We ran OFR2 on a Sn substitutional on Mg in Bi1 C1 La2 Mg1 (P4/mmm) (1-in-6 replacement) (remark: doubtful: it includes the strain energy of another functional's geometry) and found that its substitutional energy is 0.51 eV. When a Zn substitutional on Al (site 2 of 2) in Al2 As6 Ga1 In3 (Pm) (1-in-4 replacement) is calculated with SOGGA11 (remark: doubtful: it includes the strain energy of another functional's geometry), the substitutional energy is 1.42 eV. We ran r²SCAN+SOC on As substituting for Sb in LaYSbBi (R3m) (1 in 7) and found that its substitutional energy is -0.52 eV. We ran HSE06 hybrid DFT on a Bi substitutional on Ge in Ge1 Sc2 (P4/nmm) (1-in-8 replacement) and found that its substitutional energy is 0.36 eV. When P substituting for Ge (site 1 of 6) in SnGe3Si (Cm) (1 in 18) is calculated with r²SCAN+D3(BJ)-ATM (remark: doubtful), the substitutional energy is 0.51 eV. When a Bi substitutional on Te (site 2 of 2) in Ge6 S1 Se3 Te2 (P3m1) (1-in-6 replacement) is calculated with r2SCAN meta-GGA, the substitutional energy is 0.97 eV. We ran r2SCAN meta-GGA on Na substituting for Al in chalcopyrite AgAlS2 (I-42d) (1 in 8) and found that its substitutional energy is 3.35 eV. When P substituting for Te (site 2 of 3) in Sc5Te8 (C2/m) (1 in 16) is calculated with WC (remark: doubtful: it includes the strain energy of another functional's geometry), the substitutional energy is 1.60 eV. When Li substituting for Zn (site 3 of 3) in CdZn5Te6 (P-4m2) (1 in 10) is calculated with r2SCAN meta-GGA, the substitutional energy is 0.06 eV. We ran HSE06 hybrid DFT on an Y substitutional on Zr in Cu1 Pd9 Zr2 (P4/mmm) (1-in-4 replacement) and found that its substitutional energy is 0.13 eV. When a Li substitutional on Hg (site 2 of 2) in Hg3 Se4 Sn1 (I$\bar{4}$2m) (1-in-12 replacement) is calculated with r2SCAN meta-GGA, the substitutional energy is -2.03 eV. We ran r²SCAN+D3(BJ)-ATM on Ir substituting for Al (next to 1 N) in Al6C3N2 (R-3m) (1 in 24) and found that its substitutional energy is 4.33 eV. We ran r²SCAN+SOC on an Ag substitutional on Ti (site 2 of 3) in Al2 C2 Ti3 W1 (P3m1) (1-in-12 replacement) and found that its substitutional energy is 4.12 eV. We ran r2SCAN meta-GGA on a Bi substitutional on Zr in barium zirconate (BaZrO$_{3}$) (Imma) (1-in-8 replacement) (remark: doubtful) and found that its substitutional energy is 8.81 eV. When a Zn substitutional on Co (3-fold site) in B6 Co21 Mn2 (Fm$\bar{3}$m) (1-in-21 replacement) is calculated with DFT (PBEsol), the substitutional energy is 0.55 eV. When a Ta substitutional on Ti (site 1 of 7) in Nb3 Ti13 (Amm2) (1-in-26 replacement) is calculated with HSE06 hybrid DFT, the substitutional energy is 0.07 eV. When a Nb substitutional on Ta (next to 8 Co and 4 Ru) in Co3 Ru3 Ta2 (P$\bar{4}$m2) (1-in-8 replacement) is calculated with r²SCAN+rVV10, the substitutional energy is 0.26 eV. When a Mo substitutional on Ir (site 1 of 2) in Fe1 Ir3 (P4/mmm) (1-in-24 replacement) is calculated with r2SCAN meta-GGA (remark: doubtful: it includes the strain energy of another functional's geometry), the substitutional energy is 0.03 eV. When a Nb substitutional on Ta in Pd1 Se6 Ta2 (C2/m) (1-in-6 replacement) is calculated with revTPSS (remark: doubtful: it includes the strain energy of another functional's geometry), the substitutional energy is -0.16 eV. When a Pt substitutional on Ir in Al3 Hf2 Ir1 (P6$_{3}$/mmc) (1-in-6 replacement) is calculated with PET-OMAD-S (machine-learned potential), the substitutional energy is -0.37 eV. When a Pd substitutional on Ag (next to 10 Ag and 2 Pt) in Ag8 Pt1 (I4/mmm) (1-in-24 replacement) is calculated with BEEF-vdW (remark: doubtful: it includes the strain energy of another functional's geometry), the substitutional energy is -0.17 eV. We ran PET-OMAD-S (machine-learned potential) on Al substituting for Sn in YRh2Sn (I4/mmm) (1 in 8) and found that its substitutional energy is -0.25 eV. We ran MACE-MPA-0 (machine-learned potential) on an Au substitutional on Ti in A15 Ti$_{3}$Pt (1-in-24 replacement) and found that its substitutional energy is 0.27 eV. We ran DFT (PBEsol) on a Cl substitutional on Se in Mg1 Pb2 S2 Se1 (P3m1) (1-in-4 replacement) and found that its substitutional energy is -0.34 eV.